Computed values

Q: What does PBEsol give for a free-standing (110) slab, 3.05 nm thick, of cubic Pt in Fm-3m (22 atomic layers thick, [001] transport direction, T = 300 K) (remark: not checked against measurements)?
A: The ballistic conductance per width is 68.1 G₀/nm, the ballistic conductance per cross-sectional area is 1.73 ×10¹⁵ S/m², the ratio to the bulk's ballistic conductance per area is 0.792 and the ratio to the bulk's conductivity (at the same constant relaxation time) is 0.608.

Task: estimate the PBEsol on rescaled r²SCAN geometries result for a free-standing (0001) slab, 1.49 nm thick, of hexagonal Ru in P63/mmc (7 atomic layers thick, [11-20] transport direction, T = 300 K) (remark: not checked against measurements).
Answer: ballistic conductance per width 30.9 G₀/nm, ballistic conductance per cross-sectional area 1.61 ×10¹⁵ S/m², ratio to the bulk's ballistic conductance per area 1.10 and ratio to the bulk's conductivity (at the same constant relaxation time) 0.918

Q: What does r2SCAN give for a free-standing (100) slab, 0.63 nm thick, of cubic Mo in Im-3m (4 atomic layers thick, top surface covered by an ordered chlorine overlayer at 10.1 atoms nm⁻², T = 300 K, current ∥ [011]) (remark: not checked against measurements; the adsorbed atoms are so close that they probably repel and overlap)?
A: The ballistic conductance per width (Fermi level shifted by -0.2 eV) is 7.31 G₀/nm, the ballistic conductance per width (Fermi level shifted by -0.1 eV) is 5.77 G₀/nm, the ballistic conductance per width (Fermi level shifted by +0.1 eV) is 6.54 G₀/nm and the ballistic conductance per width (Fermi level shifted by +0.2 eV) is 7.41 G₀/nm.

Q: What does PBEsol + non-self-consistent spin-orbit coupling on rescaled r²SCAN geometries give for a free-standing (111) slab, 1.78 nm thick, of cubic Ir in Fm-3m (8 atomic layers thick, top surface covered by an ordered nitrogen overlayer at 7.8 atoms nm⁻², T = 300 K, current ∥ [1-21]) (remark: not checked against measurements)?
A: The ballistic conductance per width is 31.4 G₀/nm, the ballistic conductance per cross-sectional area is 1.37 ×10¹⁵ S/m², the ratio to the bulk's ballistic conductance per area is 0.716, the ratio to the bulk's conductivity (at the same constant relaxation time) is 0.529 and the ratio to the clean film's ballistic conductance (along the same crystal direction) is 0.864.

Task: estimate the RPBE on rescaled r²SCAN geometries result for a free-standing (110) slab, 1.13 nm thick, of cubic CoSi2 in Fm-3m (6 atomic layers thick, top surface covered by an ordered fluorine overlayer at 5 atoms nm⁻², T = 300 K, current ∥ [1-10]) (remark: not checked against measurements).
Answer: ballistic conductance per width 8.40 G₀/nm, ballistic conductance per cross-sectional area 0.570 ×10¹⁵ S/m², ratio to the bulk's ballistic conductance per area 0.728, ratio to the bulk's conductivity (at the same constant relaxation time) 0.503 and ratio to the clean film's ballistic conductance (along the same crystal direction) 0.892

Task: estimate the r2SCAN result for a free-standing (110) slab, 1.2 nm thick, of cubic TiN in Fm-3m (8 atomic layers thick, [1-10] transport direction, T = 300 K) (remark: not checked against measurements).
Answer: ballistic conductance per width (Fermi level shifted by -0.2 eV) 11.5 G₀/nm, ballistic conductance per width (Fermi level shifted by -0.1 eV) 12.0 G₀/nm, ballistic conductance per width (Fermi level shifted by +0.1 eV) 11.5 G₀/nm and ballistic conductance per width (Fermi level shifted by +0.2 eV) 12.0 G₀/nm

Q: What does PBEsol + non-self-consistent spin-orbit coupling on rescaled r²SCAN geometries give for a free-standing (0001) slab, 1.3 nm thick, of hexagonal TaN in P-6m2 (conduction along [11-20] at 300 K, 9 layers of atoms, each face ending in tantalum) (remark: not checked against measurements; functionals differ widely on its moments)?
A: The ballistic conductance per width (Fermi level shifted by -0.2 eV) is 9.89 G₀/nm, the ballistic conductance per width (Fermi level shifted by -0.1 eV) is 8.89 G₀/nm, the ballistic conductance per width (Fermi level shifted by +0.1 eV) is 6.95 G₀/nm and the ballistic conductance per width (Fermi level shifted by +0.2 eV) is 5.66 G₀/nm.

Q: What does r2SCAN give for a free-standing 1.48 nm thick (110) film of RuAl in Pm-3m (7 atomic layers, 300 K, current along [1-10]) (remark: not checked against measurements; magnetic here, unlike the bulk, perhaps spuriously; functionals differ widely on its moments)?
A: The ballistic conductance per width is 16.7 G₀/nm, the ballistic conductance per cross-sectional area is 0.878 ×10¹⁵ S/m², the ratio to the bulk's ballistic conductance per area is 0.645, the ratio to the bulk's conductivity (at the same constant relaxation time) is 0.539 and the share of the ballistic conductance in the majority spin channel is 48 %.

Q: What does PBEsol + non-self-consistent spin-orbit coupling on rescaled r²SCAN geometries give for a free-standing (0001) slab, 3.02 nm thick, of hexagonal MoP in P-6m2 (conduction along [11-20] at 300 K, 19 layers of atoms, each face ending in phosphorus) (remark: not checked against measurements)?
A: The ballistic conductance per width is 21.9 G₀/nm, the ballistic conductance per cross-sectional area is 0.566 ×10¹⁵ S/m², the ratio to the bulk's ballistic conductance per area is 0.902 and the ratio to the bulk's conductivity (at the same constant relaxation time) is 0.668.

Q: What does RPBE on rescaled r²SCAN geometries give for a free-standing (111) slab, 1.18 nm thick, of cubic Al3Sc in Pm-3m (5 atomic layers thick, top surface covered by an ordered nitrogen overlayer at 3.5 atoms nm⁻², T = 300 K, current ∥ [10-1]) (remark: not checked against measurements)?
A: The ballistic conductance per width (Fermi level shifted by -0.2 eV) is 5.40 G₀/nm, the ballistic conductance per width (Fermi level shifted by -0.1 eV) is 5.43 G₀/nm, the ballistic conductance per width (Fermi level shifted by +0.1 eV) is 4.49 G₀/nm and the ballistic conductance per width (Fermi level shifted by +0.2 eV) is 5.07 G₀/nm.

Q: What does RPBE on rescaled r²SCAN geometries give for a free-standing 1.94 nm thick (100) film of RhAl in Pm-3m (13 atomic layers, both faces Al-terminated, 300 K, current along [010]) (remark: not checked against measurements)?
A: The ballistic conductance per width (Fermi level shifted by -0.2 eV) is 12.8 G₀/nm, the ballistic conductance per width (Fermi level shifted by -0.1 eV) is 14.0 G₀/nm, the ballistic conductance per width (Fermi level shifted by +0.1 eV) is 17.0 G₀/nm and the ballistic conductance per width (Fermi level shifted by +0.2 eV) is 18.3 G₀/nm.

Q: What does r2SCAN give for a free-standing (110) slab, 1.12 nm thick, of cubic W in Im-3m (5 atomic layers thick, [001] transport direction, T = 300 K) (remark: not checked against measurements)?
A: The ballistic conductance per width (Fermi level shifted by -0.2 eV) is 15.5 G₀/nm, the ballistic conductance per width (Fermi level shifted by -0.1 eV) is 15.8 G₀/nm, the ballistic conductance per width (Fermi level shifted by +0.1 eV) is 18.7 G₀/nm and the ballistic conductance per width (Fermi level shifted by +0.2 eV) is 19.5 G₀/nm.